Within r²SCAN, cubic magnesium beryllium silicide (MgBeSi) (F-43m, No. 216) is found to have a net magnetization of 0.00 μ_B/atom.

trigonal Co-Cu-Ga compound CoCuGa3 (P3m1, No. 156) was studied in derived from VASP (r²SCAN) and from the RPA on formation and cohesion (on r²SCAN's orbitals), where its RPA correction to the DFT formation energy equals -0.04 eV/atom.

orthorhombic manganese iron indium oxide (MnFe6In5O18) (Pnnm, No. 58) was studied in r²SCAN+U+rVV10, where its K0 equals 190 GPa.

Mg2Sc2Te5 (C2/c) was studied in r²SCAN+rVV10, where its heat of formation equals -1.22 eV/atom.

hexagonal aluminum rhodium zirconium oxide (AlRhZrO5) (P63mc, No. 186) was studied in r²SCAN, where its mean atomic volume equals 10.6 Å^3/atom.

Within r²SCAN, tetragonal calcium cobalt nitride (CaCo4N4) (I4/m, No. 87) is found to have a mean atomic volume of 9.9 Å^3/atom.

Within r²SCAN, monoclinic beryllium manganese fluoride (BeMnF6) (C2, No. 5) is found to have an average discharge voltage to a 1.5 V cutoff vs. Li metal of 3.15 V, a specific capacity for lithium down to 1.5 V of 602 mAh/g and a ΔV/V0 after Li uptake to a lower cutoff of 1.5 V of 24 %.

Within r²SCAN, AlB2-type CrB2 (P6/mmm, No. 191) (treated as non-magnetic) is found to have a D_calc of 5.51 g/cm3, a cohesive energy (E_coh) of 5.51 eV/atom and an electronic density of states at the Fermi level N(EF) of 0.766 per eV per atom. In the lab, CrB2 (P6/mmm) shows a density of 5.2 g/cm³.

Within r²SCAN+rVV10, monoclinic ruthenium silver phosphide (Ru2AgP3) (Pm, No. 6) is found to have a heat of formation of -0.47 eV/atom.

orthorhombic cobalt fluoride (CoF3) (Cmmm, No. 65) was studied in the RPA on the spins' coupling (on r²SCAN+U's orbitals), where its RPA energy difference ΔE = E(AFM) − E(FM) equals -170 meV per magnetic atom and its J_RPA for the M–X–M superexchange path equals -28.4 meV.

orthorhombic niobium sulfide (Nb3S4) (Pmma, No. 51) was studied in r²SCAN, where its mean atomic volume equals 17.7 Å^3/atom.

Within r²SCAN, Zn3MnVN4 (C2) is found to have a D_calc of 5.52 g/cm3, a formation energy with respect to competing phases of 68 meV/atom, a cohesive energy (E_coh) of 3.96 eV/atom and an electronic density of states at the Fermi level N(EF) of 0.07 per eV per atom.

Within r²SCAN+rVV10, trigonal Mn-Pd-Bi compound Mn2PdBi2 (P3m1, No. 156) is found to have a maximum local moment m_max of 4.27 μB, a magnetisation μ0M of 0.40 T, a modulus of the electron spin polarization P(EF) of 6 % and an energy advantage of parallel spin alignment over the best alternative arrangement of -9 meV per magnetic atom.

Within r²SCAN, hexagonal Nb3C2N (P63/mmc, No. 194) is found to have a theoretical bandgap energy of 0.00 eV.

Within r²SCAN, gamma-Ge3N4 is found to have a D_calc of 6.56 g/cm3 and a cohesive energy (E_coh) of 4.46 eV/atom. As measured, it has a density of 6.57 g/cm³ (γ, spinel).

Within r²SCAN+rVV10, Pt2SnVSe6 (Pnnm) is found to have a mean atomic volume of 21.9 Å^3/atom.

Within HSEsol, monoclinic Cs2ZnSb2Te5 (P21/m, No. 11) is found to have a net magnetization of 0.00 μ_B/atom.

Within r²SCAN+U, triclinic lanthanum nickel indium oxide (La2NiInO6) (P-1, No. 2) (remark: the magnetic order is undecided) is found to have a net magnetization of 0.10 μ_B/atom.

Pt2CrTiO6 (Cmmm) was studied in r²SCAN+U, where its mean atomic volume equals 11.3 Å^3/atom.

orthorhombic Sr2(C2O4)(O2) (Cmmm, No. 65) was studied in r²SCAN, where its D_calc equals 3.33 g/cm3, its formation energy with respect to competing phases equals 577 meV/atom and its cohesive energy (E_coh) equals 5.47 eV/atom. When Sr2(C2O4)(O2) (strontianite, Pnma) is measured, the density is 3.736 g/cm³ (298 K).

Within r²SCAN, the (112) surface of NbB (I41/amd) is found to have a WF of 4.12 eV. Measurements on NbB (Cmcm) find a work function of 3.61 eV (298 K).

tetragonal chromium tungsten oxide (Cr3W2O15) (I-4, No. 82) (start: HSE06) was studied in G₀W₀@HSE06, where its lowest direct QP gap from one-shot GW starting from HSE06 equals 4.54 eV and its Eg^dir − Eg (HSE06+G0W0) equals 0.00 eV.

monoclinic lithium manganese aluminum boride (LiMn8Al3B8) (P2/m, No. 10) was studied in r²SCAN, where its net magnetization equals 0.00 μ_B/atom.

orthorhombic zirconium tin germanide (ZrSnGe2) (Cmcm, No. 63) was studied in r²SCAN, where its mean atomic volume equals 20.9 Å^3/atom.